Computed values

Q: What does rev-vdW-DF2 give for GeSn2C2 (No. 44) (at a pressure of 1.5 GPa)?
A: The cell parameter a is 2.968 Å, the length of lattice vector b is 2.990 Å, the lattice parameter c is 38.63 Å, the mass density is 6.473 g/cm^3, the average nearest-neighbor distance is 2.123 Å and the minimum first-shell coordination distance d_min of C is 1.690 Å.